PtAu5Zn8 in I-4 by r2SCAN meta-GGA => Im ε_inter at ħω = 3 eV 5.7, Im ε_inter at ħω = 5 eV 4.7
UIr2Ge2 in P4/nmm by r2SCAN meta-GGA => Im ε_inter at ħω = 0.5 eV 65, Im ε_inter at ħω = 0.75 eV 56, Im ε_inter at ħω = 1 eV 37, Im ε_inter at ħω = 1.25 eV 21, Im ε_inter at ħω = 1.5 eV 21, Im ε_inter at ħω = 2 eV 17
HfAgZn14 in Amm2 by r2SCAN meta-GGA => Im ε_inter at ħω = 0.5 eV 121, Im ε_inter at ħω = 0.75 eV 93, Im ε_inter at ħω = 1 eV 68, Im ε_inter at ħω = 1.25 eV 54, Im ε_inter at ħω = 1.5 eV 46, Im ε_inter at ħω = 2 eV 33
CaMg2Ga6 in Immm by r2SCAN meta-GGA => Im ε_inter at ħω = 3 eV 22, Im ε_inter at ħω = 5 eV 4.7
CuIn3 in P21/m by r2SCAN meta-GGA => Im ε_inter at ħω = 0.5 eV 75, Im ε_inter at ħω = 0.75 eV 72, Im ε_inter at ħω = 1 eV 79, Im ε_inter at ħω = 1.25 eV 62, Im ε_inter at ħω = 1.5 eV 47, Im ε_inter at ħω = 2 eV 24
YNi3Ga2 in P-62m by r2SCAN meta-GGA => Im ε_inter at ħω = 0.5 eV 114, Im ε_inter at ħω = 0.75 eV 57, Im ε_inter at ħω = 1 eV 30, Im ε_inter at ħω = 1.25 eV 23, Im ε_inter at ħω = 1.5 eV 19, Im ε_inter at ħω = 2 eV 17
Zr6AlSn in P4/mmm by r2SCAN meta-GGA => Im ε_inter at ħω = 3 eV 15, Im ε_inter at ħω = 5 eV 7.0
ZrNi2Al3 in P6/mmm by r2SCAN meta-GGA => Im ε_inter at ħω = 0.5 eV 26, Im ε_inter at ħω = 0.75 eV 22, Im ε_inter at ħω = 1 eV 19, Im ε_inter at ħω = 1.25 eV 19, Im ε_inter at ħω = 1.5 eV 21, Im ε_inter at ħω = 2 eV 20
LaAuGa in P-6m2 by r2SCAN meta-GGA => Im ε_inter at ħω = 0.5 eV 42, Im ε_inter at ħω = 0.75 eV 51, Im ε_inter at ħω = 1 eV 39, Im ε_inter at ħω = 1.25 eV 23, Im ε_inter at ħω = 1.5 eV 23, Im ε_inter at ħω = 2 eV 16
Zr2GeN in P63/mmc by r2SCAN meta-GGA => Im ε_inter at ħω = 3 eV 15, Im ε_inter at ħω = 5 eV 5.7
Ir5Zn in P4/mmm by r2SCAN meta-GGA => Im ε_inter at ħω = 0.5 eV 153, Im ε_inter at ħω = 0.75 eV 106, Im ε_inter at ħω = 1 eV 63, Im ε_inter at ħω = 1.25 eV 43, Im ε_inter at ħω = 1.5 eV 36, Im ε_inter at ħω = 2 eV 33
ordered CaIn4.5Ga0.5 in P4/mmm by r2SCAN meta-GGA => Im ε_inter at ħω = 3 eV 6.2, Im ε_inter at ħω = 5 eV 2.8
CsCl-type LaAg by r2SCAN meta-GGA => Im ε_inter at ħω = 3 eV 7.0, Im ε_inter at ħω = 5 eV 4.5
Ni5Zn2GeB2 in P4/mbm by r2SCAN meta-GGA => Im ε_inter at ħω = 3 eV 9.0, Im ε_inter at ħω = 5 eV 10
Ca8Mg2Au in C2/m by r2SCAN meta-GGA => Im ε_inter at ħω = 0.5 eV 80, Im ε_inter at ħω = 0.75 eV 36, Im ε_inter at ħω = 1 eV 22, Im ε_inter at ħω = 1.25 eV 14, Im ε_inter at ħω = 1.5 eV 8.7, Im ε_inter at ħω = 2 eV 5.6
Mn2IrGa in P4/mmm by r2SCAN meta-GGA => Im ε_inter at ħω = 0.5 eV 40, Im ε_inter at ħω = 0.75 eV 35, Im ε_inter at ħω = 1 eV 22, Im ε_inter at ħω = 1.25 eV 24, Im ε_inter at ħω = 1.5 eV 31, Im ε_inter at ħω = 2 eV 20